Within r²SCAN, HfMoN$_{4}$W$_{2}$ (space group P$\bar{3}$m1, no. 164) (ε$_{biax}$ = -1.2% in the (11$\bar{2}$0) plane) is found to have an electronic DOS in a window of about ±0.2 eV centered on the Fermi energy of 0.333 states/eV per atom, an elastic strain energy of 7.125 meV atom⁻¹ and an average in-plane stress (tensile positive) of -8.976 GPa.
Within PBE, L10 AlMn is found to have an electronic DOS in a window of about ±0.2 eV centered on the Fermi energy of 0.536 states/eV per atom, a Fermi-surface average of v$_{F}$ of 4.678 10⁵ m/s, a spin polarization around the Fermi energy of -39.73 %, a G$_{Hill}$ of 82.89 GPa, a Young's modulus E in the Hill approximation of 205.4 GPa and a C11 of 285.7 GPa.
Within PBEsol, ordered Hf$_{0.2}$Ti$_{0.8}$N (space group I4/m, no. 87) is found to have an electronic DOS in a window of about ±0.2 eV centered on the Fermi energy of 0.433 states/eV per atom.
Within LDA+SOC, AgAuGa$_{2}$ (space group Fm$\bar{3}$m, no. 225) is found to have an electronic DOS in a window of about ±0.2 eV centered on the Fermi energy of 0.363 states/eV per atom and a Fermi-surface average of v$_{F}$ of 11.01 10⁵ m/s.